Ba3Bi5O12 [P1]
functional: DFT (r2SCAN)
magnetic moment: 0.0 Bohr magnetons per atom